{"formula": "near-interface V_O at the 4H-SiC(1-100)/SiO2 interface", "case": "0.4 Å from interface 1 in a-SiO2, coordinated by 2 Si", "xc": "HISS", "remark": "one site in one model; the same calculation in HSE06 missed its lab check", "effective correlation energy U (charge +1) [eV]": -0.57}